| compound | symmetry | theory | electronic DOS in a window of about ±0.4 eV centered on the Fermi energy [states/eV per atom] |
|---|---|---|---|
| AlB2-type TiB2 | P6/mmm | RPBE | 0.130 |